Calculated properties

Crystal & Method & Remark & Electronic energy change of the reaction, ΔE [eV] & Δ$_r$G at 200 °C, p$_i$ = 1 bar for every gas [eV] & Δ$_r$G at 300 °C, p$_i$ = 1 bar for every gas [eV] & Δ$_r$G at 400 °C, p$_i$ = 1 bar for every gas [eV] \\
\hline
the reaction WCl5(g) + 5/3 NH3(g) → W(s) + 5/6 N2(g) + 5 HCl(g) & rev-vdW-DF2 & this method missed its lab check, putting depositions too far uphill & 2.11 & -0.31 & -0.71 & -1.12 \\